Formula  Case  Theory  Remark  Nuclear quadrupole coupling constant C_Q of ⁶⁷Zn [MHz]  η_Q
a-InGaZnO₄ (cooling rate 3 K/ps)  Zn atom (neighbours O at 1.93, 1.94 and 1.97 Å; H at 1.69 Å; nearest metal Zn at 2.79 Å; 1.69 Å from the defect) at an O vacancy holding one H (charge +1; as H on metal; the missing O was bonded to 1 In, 1 Ga and 1 Zn; nearest metals In at 1.7 Å, Ga at 2.1 Å, Zn at 2.2 Å, Zn at 2.8 Å and Ga at 3.0 Å)  LAK on r2SCAN geometries  such values missed their lab check; a learned potential made the glass; the sign means little, as η is near 1  -9.7  0.89